DFT results

We ran r2SCAN meta-GGA on orthorhombic B7 Re1 Y3 in Cmcm and found that its density of states at the Fermi energy including spin-orbit interaction is 0.30 per eV per atom.
We ran HSE06 hybrid DFT on orthorhombic F6 Mg1 Pd1 Rb1 in Imma and found that its calculated VBM–CBM gap is 2.9 eV.
We ran r2SCAN meta-GGA on monoclinic Ge1 Nb8 Sn2 in C2/m and found that its niobium 4d density of states at the Fermi energy per eV per niobium atom is 0.80, its tin 5s density of states at the Fermi energy per eV per tin atom is 0.028, its tin 5p density of states at the Fermi energy per eV per tin atom is 0.12, its germanium 4s density of states at the Fermi energy per eV per germanium atom is 0.018 and its germanium 4p density of states at the Fermi energy per eV per germanium atom is 0.11.
We ran r2SCAN meta-GGA on SrLa4Pt4 in I4/m and found that its ρλ product along the least favorable axis is 33.1 ×10⁻¹⁶ Ω m².
We ran r2SCAN meta-GGA on cubic Al1 Na2 O6 Os1 in Fm3̄m and found that its Os-site μ_spin magnitude (incl. SOC) is 0.00 μB.
We ran r2SCAN meta-GGA on hexagonal Mn3 Mo4 in P6/mmm and found that its enthalpy of formation is 0.1 eV/atom.
When cubic cerium monotelluride in Pm3̄m is calculated with HSE06 hybrid DFT, the calculated VBM–CBM gap is 0.0 eV.
We ran r2SCAN meta-GGA on tetragonal Co5 Ni1 Ti4 in P4/mmm and found that its enthalpy of formation is -0.3 eV/atom.
When monoclinic As2 Ba1 Rh3 in C2/m is calculated with r2SCAN meta-GGA, the interband imaginary permittivity ε″ at 0.5 eV is 65, the interband imaginary permittivity ε″ at 0.75 eV is 47, the interband imaginary permittivity ε″ at 1 eV is 32, the interband imaginary permittivity ε″ at 1.25 eV is 26, the interband imaginary permittivity ε″ at 1.5 eV is 23 and the interband imaginary permittivity ε″ at 2 eV is 16.
When hexagonal Ge3 La2 Pd6 in P6̄2m is calculated with r2SCAN meta-GGA, the per-atom electron population of the occupied La(5d) states is 2.0, the DOS-weighted average of E − EF over occupied La 5d states is -2.61 eV, the per-atom electron population of the occupied La(4f) states is 0.2, the DOS-weighted average of E − EF over occupied La 4f states is -2.06 eV, the per-atom electron population of the occupied Pd(4d) states is 9.3 and the DOS-weighted average of E − EF over occupied Pd 4d states is -3.08 eV.
When tetragonal Ba1 Ca1 Mg1 Sn2 in I4̄m2 is calculated with r2SCAN meta-GGA, the density of states at the Fermi energy including spin-orbit interaction is 0.21 per eV per atom.
When rhombohedral dimolybdenum nitride in R3̄m is calculated with r2SCAN meta-GGA, the per-atom electron population of the occupied Mo(4d) states is 4.8, the DOS-weighted average of E − EF over occupied Mo 4d states is -3.05 eV, the per-atom electron population of the occupied N(2p) states is 4.0 and the DOS-weighted average of E − EF over occupied N 2p states is -6.36 eV.
We ran HSE06 hybrid DFT on monoclinic Ce1 Rb2 S6 Sc2 in C2/m and found that its calculated VBM–CBM gap is 2.4 eV.
When orthorhombic Ca1 Na1 O4 Pa1 in Imma is calculated with HSE06 hybrid DFT, the calculated direct band gap is 5.40 eV, the calculated band gap in the presence of spin-orbit coupling is 5.10 eV and the calculated SOC-corrected minimum direct gap is 5.20 eV.
We ran r2SCAN+U on TlIn2PuI6 in R3 and found that its average Bader charge of Tl is 0.64 e, its average Bader charge of In is 0.67 e, its average Bader charge of Pu is 1.79 e and its average Bader charge of I is -0.63 e.
When Ba2MgIn3 in Cm is calculated with r2SCAN meta-GGA, the barium 5d density of states at the Fermi energy per eV per barium atom is 0.50, the indium 5s density of states at the Fermi energy per eV per indium atom is 0.024 and the indium 5p density of states at the Fermi energy per eV per indium atom is 0.49.
When CeInOS2 in P4/nmm is calculated with r2SCAN meta-GGA, the total magnetic moment per atom is 0.1 μ_B/atom.
When rhombohedral Ca1 H12 O12 P6 Sn1 in R3̄ is calculated with r2SCAN+rVV10, the Ca-site Vzz is -0.91 ×10²¹ V/m², the EFG asymmetry parameter η at the Ca site is 0.00, the size of the Ca NMR quadrupolar coupling CQ is 0.893 MHz, the highest ν_NQR(Ca) is 0.191 MHz, the Sn-site Vzz is -1.47 ×10²¹ V/m² and the EFG asymmetry parameter η at the Sn site is 0.00.
We ran r2SCAN meta-GGA on La5Ag3 in P63/mcm and found that its Ag-site Vzz is -4.54 ×10²¹ V/m² and its EFG asymmetry parameter η at the Ag site is 0.46.
We ran r2SCAN + spin-orbit coupling on elpasolite Cs2LiLaCl6 in Fm-3m and found that its VB spin splitting is 0.00 meV, its k-linear spin-splitting coefficient of the valence band is 0.00 eV Å, its SOC-induced conduction-band spin splitting is 0.00 meV and its CB spin-splitting coefficient α is 0.00 eV Å.
When tetragonal La3 N3 Pt2 Si2 in I4/mmm is calculated with r2SCAN meta-GGA, the per-atom electron population of the occupied Si(3p) states is 2.4, the DOS-weighted average of E − EF over occupied Si 3p states is -5.09 eV, the per-atom electron population of the occupied N(2p) states is 4.0 and the DOS-weighted average of E − EF over occupied N 2p states is -3.49 eV.
When monoclinic As2 Hg1 O8 Ti1 in C2/m is calculated with r2SCAN shifted to the HSE06 gap, the static index of refraction (electronic only) is 1.89, the electronic contribution to the dielectric constant is 3.57, the RI at 589 nm is 1.93, the long-wavelength Δn is 0.107, the refractive-index anisotropy at 589 nm is 0.115 and the reciprocal dispersive power is 27.
We ran r2SCAN+rVV10 on monoclinic Br2 Pa1 Te2 in C2/m and found that its density of states at the Fermi level is 0.39 per eV per atom.
When hexagonal Ca1 Ga6 Rh4 in P6̄m2 is calculated with r2SCAN meta-GGA, the real part of the dielectric function at 633 nm is -6.2 and the imaginary part of the dielectric function at 633 nm is 18.